DFT results

BeCu2I4 in I-42m
functional: r2SCAN
elastic Debye temperature: 180.6 K

Os3Cr in Pmmn
functional: r2SCAN
elastic Debye temperature: 475.6 K